{"formula": "low-density a-InGaZnO₄ (ρ = 5.53 g/cm³)", "case": "In atom (bonded to 6 O; 2.71 Å from the defect) at interstitial H (charge -1; as a hydroxyl; nearest metals Ga at 2.2 Å, Zn at 2.4 Å, In at 2.7 Å, Ga at 2.8 Å and Zn at 2.9 Å)", "xc": "r2SCAN meta-GGA", "remark": "not checked against measurements; a learned potential made the glass; metals trap two of the electrons, and in HSE06 such forms are almost never as stable as charge +1; includes a lasting rearrangement of the glass; without the cell's charged background, about 0.2 eV higher per unit of positive charge; with the core hole its sign may differ", "In 1s XPS binding energy shift (initial-state approximation) referenced to the mean of all In sites in the defect-free film [eV]": 0.57, "initial-state ΔBE(In 1s) vs. the same atom without the defect [eV]": 0.24}
{"formula": "amorphous In-Ga-Zn-O (In:Ga:Zn = 10:1:1)", "case": "In atom (bonded to 6 O; to 5 O without the defect; 3.52 Å from the defect) at interstitial H (charge -1; as H on metal; nearest metals In at 1.8 Å, In at 1.9 Å, Ga at 3.1 Å, Ga at 3.3 Å and In at 3.3 Å)", "xc": "r2SCAN meta-GGA", "remark": "not checked against measurements; a learned potential made the glass; usually not the lowest form at this charge; includes a lasting rearrangement of the glass; without the cell's charged background, about 0.2 eV higher per unit of positive charge; with the core hole its sign may differ", "In 1s XPS binding energy shift (initial-state approximation) referenced to the mean of all In sites in the defect-free film [eV]": -0.17, "initial-state ΔBE(In 1s) vs. the same atom without the defect [eV]": 0.18}
{"formula": "amorphous In-Ga-Zn-O (In:Ga:Zn = 4:2:3)", "case": "In atom (neighbours O at 2.01, 2.03, 2.11 and 2.11 Å; nearest metal Zn at 3.20 Å; 2.57 Å from the defect) at an O vacancy (charge +2; the missing O was bonded to 2 In and 1 Zn; nearest metals Zn at 2.0 Å, In at 2.4 Å, In at 2.6 Å, In at 3.1 Å and Zn at 3.1 Å)", "xc": "r2SCAN meta-GGA", "remark": "not checked against measurements; a learned potential made the glass; without the cell's charged background, about 0.2 eV higher per unit of positive charge; with the core hole its sign may differ", "In 1s XPS binding energy shift (initial-state approximation) referenced to the mean of all In sites in the defect-free film [eV]": 0.67, "initial-state ΔBE(In 1s) vs. the same atom without the defect [eV]": 0.59}